Compound, Symmetry, Case, Method, Remark, DOS within ~0.4 eV of EF [states/eV per atom]
Pt4S3Se5, "P3m1, trigonal", -, r2SCAN meta-GGA, doubtful, 0.172
LaHg2, P6/mmm, "neutral La vacancy, under -1% of biaxial strain in the (0001) plane, 36-atom cell", DFT (PBEsol), -, 0.706